Calculated properties

* argutite (GeO2), Cr-for-Ge substitution, charge +1, spin 1/2, about D2h symmetry, nucleus: Cr with 6 O at 1.84 to 1.88 Å, part of the defect and with the most spin: r²SCAN on HSE06 geometries (remark: not checked against measurements) quadrupole coupling eQVzz/h of ⁵³Cr -35.7 MHz
* 2H-AlN, Cr-for-Al substitution, charge +2, spin 1/2, about Cs symmetry, nucleus: Cr with 4 N at 1.79 to 1.81 Å, part of the defect and with the most spin: PBEsol on HSE06 geometries (remark: not checked against measurements) quadrupole coupling eQVzz/h of ⁵³Cr -26.0 MHz